Computed values

compound & case & theory & remark & result \\
\hline
bilayer of boron phosphide on MoSSe (S-Mo-Se from the bottom) with its upper layer shifted 7/12 of the cell's long diagonal from AbA Ac stacking & sites lettered from the bottom, anions in capitals, strained to a common lattice, AbA Ba is at 1/3 & r2SCAN+rVV10 & not checked against measurements & energy relative to AbA Ba stacking -14.10 meV per unit cell; van der Waals gap (distance between facing atomic planes) 3.532 Å; ΔV (top vacuum − bottom vacuum) 895.7 mV \\
hydroxylated α-cristobalite SiO$_{2}$(101) (single silanols, 4.9 OH/nm²) & O atom (in C5H5O3Ru; bonded to O and C; one of 2 alike) of the adsorbed product of the step O-Ru(C5H5)* + O3 → O-Ru(C5H5O3)* (earlier: RuCp2 binds at O-H and loses Cp as CpH), coverage 0.61 × 10¹⁴ cm⁻² & r2SCAN ΔSCF on r2SCAN+rVV10 geometries & not checked against measurements; the product may have lower forms & chemical shift ΔE$_{b}$ of the oxygen 1s binding energy relative to oxygen bonded to oxygen in O$_{3}$ vapour -2.64 eV; initial-state part of the O 1s XPS chemical shift relative to oxygen bonded to one neighboring oxygen in O$_{3}$ vapor -0.89 eV; screening contribution to the O 1s binding energy shift vs. O bonded to O in gaseous O$_{3}$ -1.75 eV \\